Computed values

Sc2AlSi2 [Immm]; HSEsol; density of states within about 0.2 eV of the Fermi energy: 0.349 states/eV per atom
PdNiSn4 [R-3m]; DFT (PBEsol); density of states within about 0.2 eV of the Fermi energy: 0.395 states/eV per atom; VRH shear modulus G: 28.83 GPa; Hill-averaged Young's modulus: 78.47 GPa; elastic modulus C11: 129.7 GPa; elastic modulus C12: 75.48 GPa; elastic modulus C13: 76.65 GPa